DFT results

G-phase MnAl$_{12}$ (-0.75% isotropic strain within the (001) plane) was studied in HSE06, where its theoretical band gap equals 0.00 eV.
SrLa$_{2}$PbO$_{6}$ (R$\bar{3}$, no. 148) was studied in HSE06, where its theoretical band gap equals 3.97 eV.
ScRh$_{5}$Sb (P4/mmm, no. 123) was studied in HSE06, where its theoretical band gap equals 0.00 eV.
Within HSE06+D3(BJ), TaS$_{2}$ (P4$_{2}$/mnm, no. 136) is found to have a theoretical band gap of 0.00 eV.